Simulation summary

## Hf3Mo2Ga3 (P63/mcm)
r2SCAN results
electrons per atom (filled shells, Ga 4p): 2.4
band centre from the Fermi level (filled shells, Ga 4p): -2.67 eV